Computed values

r2SCAN predicts that Co3RhFe2Ga2 (Fmmm) has a Rh–neighbour distance averaged over the 8 closest atoms of 2.507 Å.
PBEsol predicts that Gd3Pd5RhIn3 (Imm2) has a Rh–neighbour distance averaged over the 8 closest atoms of 2.889 Å.